Calculated properties

Within r²SCAN, a La_{Hf}-V_{O} pair in ordered Hf0.5Zr0.5O2 in Pc (polar orthorhombic phase, Hf and Zr in alternate (001) planes, charge -3, on the O site with 2 Hf at 2.04 to 2.13 Å and 1 Zr at 2.17 Å, atom: Hf with 6 O at 2.07 to 2.30 Å, 2.1 Å from the defect) (remark: the vacancy's electrons may be shared out unevenly) is found to have a ground-state q_Bader(Hf) of 1.99 e and a shift in the QTAIM atomic charge of Hf from its value in the defect-free crystal of -0.67 e.